Q: What does HSE06 hybrid DFT give for CdS (space group P4$_{2}$/mnm)?
A: The calculated bandgap is 2.27 eV.
Experiment gives CdS (wurtzite, P63mc) a band gap of 2.5 eV.

Q: What does r2SCAN meta-GGA give for La$_{2}$Fe$_{4}$AsPN$_{2}$ (space group Amm2)?
A: The enthalpy of formation is -0.82 eV/atom.

Q: What does GW (G₀W₀@r2SCAN) give for MgCdZn$_{2}$O$_{4}$ (space group I$\bar{4}$2m)?
A: The calculated largest energy gap near the Fermi level is 2.371 eV and the calculated E$_{gap}$ (HOMO-LUMO) is 2.371 eV.

Task: estimate the GGA-PBEsol result for the (11-20) surface of delafossite ScCuO2 (space group R-3m) (4.8 Å film).
Answer: valence band maximum below the vacuum level 4.07 eV

Q: What does r2SCAN meta-GGA give for Zn substituting for Ga in hexagonal YGaO3 (space group P63cm) (1 in 6)?
A: The net spin magnetic moment per cell is 1 μB and the highest spin moment of any atom is 0.170 μB.

Task: estimate the r2SCAN meta-GGA result for the (001) surface of Cu$_{7}$GaAl$_{4}$ (space group P$\bar{1}$) (12.6 Å thick film).
Answer: surface formation energy 1.14 J/m^2

Q: What does vdW-DF3-opt2 give for a sheet of W3Mo2S7Se3 (space group Cm) (2 layers) (remark: doubtful)?
A: The valence band maximum below the vacuum level is 4.96 eV.

Q: What does r2SCAN meta-GGA give for Mg$_{2}$Cd$_{4}$HgSe$_{7}$ (space group R3m)?
A: The a is 4.307 Å and the unit cell dimension c is 73.78 Å.

Q: What does r2SCAN+SOC give for the (100) surface of TaIr (space group Pmma) (13.7 Å thick film)?
A: The electronic density of states near the Fermi level (within about 0.2 eV) is 0.577 states/eV per atom.

Q: What does GGA-PBEsol give for the point defect Pd$_{\mathrm{Ni}}$ in Rb$_{2}$Co$_{2}$NiS$_{4}$ (space group Fmmm) (1 of 4 replaced)?
A: The net spin magnetic moment per cell is 8 μB and the highest spin moment of any atom is 0.908 μB.

Q: What does WC give for the (110) surface of α-NaVO$_{3}$ (space group C2/c) (13.8 Å thick film)?
A: The valence band maximum below the vacuum level is 6.74 eV.

Task: estimate the GGA-PBEsol result for a neutral Al-on-Sb antisite in InAlAsSb (space group Pmmn) (32-atom cell, from the pure elements) (remark: doubtful).
Answer: E$_{f}$ 0.29 eV

Task: estimate the r2SCAN meta-GGA result for a film with its surfaces parallel to the (110) planes of CoV (thickness ≈ 10 Å, Ru substituted for the outermost Co).
Answer: electronic density of states near the Fermi level (within about 0.2 eV) 0.786 states/eV per atom, spin polarization ratio near the Fermi energy 34.36 % and highest spin moment of any atom 1.503 μB

Task: estimate the M05-2X result for the point defect Cd$_{\mathrm{Pb}}^{0}$ in Pb$_{2}$CdSeTe$_{2}$ (space group P$\bar{3}$m1) (periodic cell with 24 atoms).
Answer: calculated largest energy gap near the Fermi level 2.784 eV and calculated E$_{gap}$ (HOMO-LUMO) 2.784 eV

Task: estimate the GGA-PBEsol result for the (110) surface of VW$_{2}$GeSi$_{5}$ (space group I4mm) (9.0 Å thick film).
Answer: surface formation energy 2.39 J/m^2

Task: estimate the HISS+SOC result for the (100) surface of La$_{2}$OSe$_{2}$ (space group Cmc2$_{1}$) (8.3 Å thick film).
Answer: calculated bandgap 2.95 eV